First-principles data

- Cs₂Sr₂PAs (space group P4mm): LC-ωPBE second-order elastic constant C13 14.85 GPa, second-order elastic constant C33 36.06 GPa, second-order elastic constant C44 5.20 GPa, Poisson's ratio ν_H in the Hill approximation 0.299
- Mg₂CdZn₂S₅ (space group I-4m2), (100) face, film 3.9 angstroms in thickness: r2SCAN+D3(BJ)-ATM surface energy per unit area 0.58 J m⁻²
- LiCa₂TcH₆ (space group Fm-3m), V_{H}⁰, supercell of 40 atoms: r²SCAN calculated max. energy gap near E_F 0.994 eV, calculated energy gap between occupied and unoccupied states 0.994 eV
- GdFeO3-type YVO₃, (001) face, film 10.4 angstroms in thickness: r²SCAN surface energy per unit area 1.64 J m⁻²
- Hf₅Ge₃ (space group P6₃/mcm), W_{Hf} (8-fold site), 1 of 20 replaced: PBEsol near-Fermi-level density of states (DOS, window half-width ≈ 0.4 eV) 0.511 states/eV per atom
- Co₂PtTe₄ (space group Fd-3m): r2SCAN+rVV10 near-Fermi-level density of states (DOS, window half-width ≈ 0.4 eV) 0.399 states/eV per atom
- CuAg3Sb4 (space group Cm): RPA@r2SCAN (remark: doubtful: it includes the strain energy of another functional's geometry) enthalpy of mixing ΔH_mix from the Cmcm end members AgSb and CuSb 19.74 meV atom⁻¹
- ZrNbTe4 (space group C2/m), neutral Nb vacancy, 36-atom cell: r²SCAN near-Fermi-level density of states (DOS, window half-width ≈ 0.4 eV) 0.480 states/eV per atom